Simulation summary

RbAlSi2O6 [C2221] was studied in PBEsol, where its net magnetization equals 0.0 μB per atom.
Within at 2090 nm, r2SCAN carried to HSE06's gap by Miller's rule, Li2HgSiTe4 [I-4] (wavelength: 2090) is found to have a max. d_eff (phase-matched, λ = 2090 nm) of 56.27 pm/V, a squared phase-matched non-linear coefficient over refractive index cubed at 2090 nm of 184.861 pm²/V², a Kurtz–Perry effective NLO coefficient d_KP at a fundamental wavelength of 2090 nm of 47.84 pm/V and a maximum second-order NLO coefficient d with the second harmonic co-polarized with the 2090 nm pump of 65.36 pm/V.